With r2SCAN molecular dynamics, we obtain for the W recoil in WSe₂ (2H, PKA with 6 Se neighbours, 150 atoms, T = 0 K, r2SCAN+rVV10 lattice, direction [-0.32 1 -0.68 -0.47], 16° from the closest bond vector, passing 0.7 Å from the Se atom 2.4 Å ahead) (remark: not checked against measurements; an atom ends near the limit at which its site counts as vacant; the damage lies in a narrow window, as a stronger kick left none) a threshold displacement energy (for a Frenkel pair, not necessarily of the struck atom) of 37.4 eV.
Calculations on the Hf recoil in HfO₂ (monoclinic P2_1/c baddeleyite structure with a < b < c and β = 99°, CN = 7 (O), 192-atom cell, 0 K, knock-on direction [-0.66 0.46 -1], 10° off aiming at a bonded neighbour, line of flight 0.4 Å from the O atom 2.2 Å in front) with r2SCAN molecular dynamics (remark: this method missed its lab check in oxides) yield a threshold displacement energy (for any lasting damage) of 59.0 eV and a threshold displacement energy (for a Frenkel pair, not necessarily of the struck atom) of 59.0 eV.